Simulation summary

[WC] ordered Mg0.8Zn0.2Se (space group #119): bulk modulus B_0 = 53 GPa
[r2SCAN] B3N2P (space group #119), +0.75% (110) biaxial strain: lowest zone-center optical phonon frequency (negative if imaginary) = 366.0 cm^-1